{"compound": "Zr4W", "space_group": "I4/m", "method": "PET-OMat-S (machine-learned potential)", "remark": "without LO-TO splitting", "top zone-centre optical mode [cm-1]": 179}